CaCuSi [I41md] / r2SCAN / Cu quadrupolar coupling constant CQ (absolute value): 37.3 MHz / highest Cu NQR frequency: 19.0 MHz / Si-site Vzz: 2.73 ×10²¹ V/m² / (Vxx − Vyy)/Vzz at the Si site: 0.57
CaSb4Te7 [P-3m1] / r2SCAN+rVV10 / hole effective mass in the ab plane: 0.17 m_e / c-axis hole effective mass: 0.57 m_e
KAgB2Cl8 [R-3] / HSE06 / computed band gap: 5.7 eV
K3VO4 [I-42m] / r2SCAN shifted to the HSE06 gap / refractive index in the long-wavelength limit: 1.66 / high-frequency relative permittivity: 2.76 / refractive index at 589 nm: 1.69 / birefringence Δn at long wavelengths: 0.003 / refractive-index anisotropy at 589 nm: 0.004 / Abbe's number: 30